With r2SCAN ΔSCF on r2SCAN+rVV10 geometries, we obtain for an N atom (bonded to 2 H and C, and to Ru of the surface) of intact adsorbed MeNH2 on Ru(0001) with 1 ML of H in fcc sites (coverage 0.99 per nm²) (remark: its lab check passed, but had no case like this) a core-level N 1s binding energy (from the Fermi level, calibrated to one measured line) of 399.61 eV. With r2SCAN+rVV10, we obtain for O2 on GaN(0001) where there are three F to every four outermost Ga atoms (coverage 0.95 per nm², intact) (remark: not checked against measurements; the slab has an unscreened polarization field) an adsorption energy (negative if bound) of -0.23 eV. With HSE, we obtain for In on Hf's site next to Nb on Hf's site in monoclinic HfO2 (space group P21/c) (charge -1, spin 1/2, about C1 symmetry, nucleus: Hf with 7 O at 2.03 to 2.25 Å, 3.42 Å from the atom with the most spin) (remark: hardly checked against measurements for such a metal; the isotropic part lacks core polarization) a principal ¹⁷⁷Hf hyperfine value (smallest in size) of 22.4 MHz, a principal ¹⁷⁷Hf hyperfine value (middle in size) of 23.3 MHz and a principal ¹⁷⁷Hf hyperfine value (largest in size) of 24.9 MHz. With RPBE on r2SCAN geometries, we obtain for Bi migration by the vacancy mechanism in Ag (space group Fm-3m) (on Ag's site, paired with a vacancy of Ag) (remark: the same calculation in r2SCAN missed its lab check on differences between solutes) an activation energy of diffusion with equilibrium vacancies of 0.98 eV and an activation energy of diffusion at a fixed vacancy concentration of 0.35 eV. Calculations on an O atom (bonded to 2 Si at 1.60 Å with an angle of 157°; 3.0 Å into the amorphous SiO2 from the SiO2/HfO2 interface nearest the channel's upper face) in a stack of HfO2/SiO2/Si0.5Ge0.5(001) (channel strained to Si) with HSE06 ΔSCF (remark: atoms' shifts narrowly missed their lab check; one small model of the interface; the alloy is an ordered stand-in) yield a core-level O 1s binding-energy shift (relative to the mean line inside the amorphous SiO2 on the channel's upper face) of -0.07 eV. Calculations on Cu on Al's site in Al2SbAs (space group P-4m2) (an ordered alloy) with r2SCAN+rVV10 yield a distance from the Cu atom to its nearest neighbour, As (charge -1) of 2.40 Å, a displacement of the Cu atom from the lattice site (charge -1) of 0.10 Å, a distance from the Cu atom to its nearest neighbour, As (charge -2) of 2.40 Å and a displacement of the Cu atom from the lattice site (charge -2) of 0.07 Å. With r²SCAN, we obtain for a nickel-for-nitrogen substitution (NiN) in Nb4N3 (space group I4/mmm) (the lowest of the inequivalent sites) a Bader charge of Ni of -1.36 e, a magnetic moment of Ni of 0 μB, a relaxation volume of 9.3 Å³ and a shortest Ni-Nb distance of 2.33 Å. With r2SCAN+rVV10, we obtain for HfO2 (polar orthorhombic, No. 29) doped with Ca and W on 3.12% and 3.12% of the cation sites respectively (stress-free, one quasi-random Hf30CaWO64 cell) (remark: not checked against measurements) a lattice constant a of 5.236 Å, a lattice constant b of 5.022 Å and a lattice constant c of 5.051 Å. Calculations on an m-ZrO2 (-111) slab in vacuum (P21/c, 6 cation layers) (bare, doped with 2 Sc for Zr and 1 O vacancy per 44 Å² cell, dopants in the outermost cation layer) with LDA on r2SCAN+rVV10 geometries (remark: the same calculation in r2SCAN+rVV10 missed its lab check) yield a segregation energy from the film's middle (negative if favorable) of -0.649 eV per Sc. Calculations on a boron-for-carbon substitution (BC) in 4H-carborundum (on the quasi-cubic site of C, net spin 1 μB at charge 0 and 0 μB at charge -1) with r²SCAN (remark: from an extrapolated curve; such values missed their lab check) yield a relaxation energy (charge 0, from the geometry of charge -1) of 0.26 eV and a Huang Rhys factor (charge 0, from the geometry of charge -1) of 3.9. Calculations on an extra Sn atom in amorphous silicon oxycarbide with 9% C and no H (charge 0, mean over cells' lowest sites) with r²SCAN (remark: not checked against measurements; the glass is a bond-switching model) yield a solution energy (against bulk Sn) of 1.06 eV and a solution energy (against a free Sn atom) of -2.07 eV. Calculations on the aqueous conversion of [VO(C2H6O7P2)(H2O)3] (distorted octahedral, doublet, ligand bound by 2 phosphoryl O, protonated at alcohol O and phosphoryl O ×2) to [VO(C2H6O7P2)(H2O)2] (octahedral, doublet, ligand bound by 1 alcohol OH and 2 phosphoryl O, protonated at coordinated alcohol O and phosphoryl O ×2) (balanced by liquid water; ligand, in any protonation state: 1-hydroxyethane-1,1-diphosphonate) with LC-ωPBE-D3(BJ)/SMD//B3LYP-D4 with no outer waters (remark: not checked against measurements) yield a standard Gibbs energy change at 25 °C of -6.7 kJ/mol.